* adsorbed HCO on Ru(10-15): rev-vdW-DF2 total net Bader charge summed over the adsorbate atoms -0.82 e, ΔΦ_ads at an area of 1.35 nm² per adsorbate 0.00 eV, wavenumber of the stiffest harmonic adsorbate mode 1999 cm-1